DFT results

HSE06 predicts that the (001) surface plane of Sc₅TiIn₆ (space group #71) (6.6 Å thin film) has a magnetic moment of 0.24 μB/atom.
r2SCAN predicts that a neutral As-on-Sn antisite (site 3 of 3) in Ba2Au3Sn4As (space group P-4m2) (30-atom cell, from the pure elements) has an energy of formation of 0.24 eV.
PBEsol gives Lu_{La} (next to 12 La) in La₇Zr (space group #225) (site fraction 1/28) (remark: doubtful) a substitutional energy of 0.11 eV.
r2SCAN+D3(BJ) predicts that Cd_{Ti} in geikielite (magnesium titanate) (space group #148) (doped with 12.5% cadmium) has a computed largest energy gap near the Fermi level of 3.017 eV and a computed energy of the lowest unoccupied state relative to the highest occupied state of 0.832 eV. As measured, undoped MgTiO3 (R-3) has a band gap of 3.7 eV (298 K).
r2SCAN gives Co_{Ni} in YPt₃Ni₂ (space group #191) (site fraction 1/12) a N(E) within ~0.4 eV of EF of 0.791 states/eV per atom, a spin polarization P close to the Fermi level of -0.26 %, a net μ_spin per cell of 0.331 μB and a largest local spin magnetic moment μ_spin of 1.848 μB.
HSE06 gives the (100) surface plane of Zr₅Cu₂Al (space group #139) (6.4 Å thin film) a N(E) within ~0.2 eV of EF of 0.722 states/eV per atom.
PBEsol gives the (010) surface plane of MnPdTe₄ (space group #12) (8.0 Å thin film) a mean nearest-neighbour (NN) spacing of 2.605 Å, a film thickness measured between the outermost atomic centers of 6.071 Å and a shortest interatomic contact of 2.558 Å.
PBEsol predicts that Y_{Sr} in SrPtPd₂As (space group #12) (site fraction 1/6) has a substitutional energy of -0.71 eV.